Computed values

A (1 1 0)-oriented surface of Ag2 La3 Zn1 in P4/mmm, tetragonal (10.6 Å thin film) was studied in r2SCAN+SOC (remark: doubtful: it includes the strain energy of another functional's geometry), where its surface formation energy equals 0.84 J m⁻².
Within optB88-vdW, a (0 1 0)-oriented surface of Ag5 Cu4 in Fmmm, orthorhombic (8.1 Å thin film) (remark: doubtful: it includes the strain energy of another functional's geometry) is found to have a surface formation energy of 1.39 J m⁻².
Within DFT (LDA), a (1 0 0)-oriented surface of Co2 In1 Nb2 in P4/mbm, tetragonal (7.0 Å thin film) (remark: doubtful: it includes the strain energy of another functional's geometry) is found to have a surface formation energy of 2.43 J m⁻².
Within DFT-PBEsol, a (1 0 0)-oriented surface of Hf1 Nb2 Si2 in P4/mbm, tetragonal (13.6 Å thin film) is found to have a surface formation energy of 2.86 J m⁻².
Within BLYP, a (0 0 1)-oriented surface of As1 Ta1 Te1 in Immm, orthorhombic (6.4 Å thin film) (remark: doubtful: it includes the strain energy of another functional's geometry) is found to have a surface formation energy of 0.51 J m⁻².
Within DFT-PBEsol, the (10-10) surface of LaAg3Zn2 in P63/mmc (11.8 Å film) is found to have a surface formation energy of 1.11 J m⁻².
Within DFT-HSE06, a (1 1 0)-oriented surface of Nb4 Ta3 in I4/mmm, tetragonal (11.6 Å thin film) (remark: doubtful: it includes the strain energy of another functional's geometry) is found to have a surface formation energy of 2.41 J m⁻².
Within DFT-r2SCAN, a (10-10)-oriented surface of Au1 In1 Pd2 Sn2 in P-3m1, trigonal (7.9 Å thin film) is found to have a surface formation energy of 0.53 J m⁻².
A (1 1 0)-oriented surface of Cu1 Pt1 in Pmc2_1, orthorhombic (11.4 Å thin film) was studied in CHGNet 0.3.0 (machine-learned potential), where its surface formation energy equals 1.25 J m⁻².
Within optPBE-vdW, the (100) surface of Mg2Ir2Al in Immm (5.8 Å film) is found to have a surface formation energy of 1.86 J m⁻².
Within PET-OMAD-S (machine-learned potential), a (1 0 0)-oriented surface of As1 Ca1 In1 in P4/nmm, tetragonal (12.5 Å thin film) is found to have a surface formation energy of 0.74 J m⁻².
Within DFT-r2SCAN, a (0 1 0)-oriented surface of Sc6 Se5 Zn1 in C2/m, monoclinic (11.4 Å thin film) is found to have a surface formation energy of 0.93 J m⁻².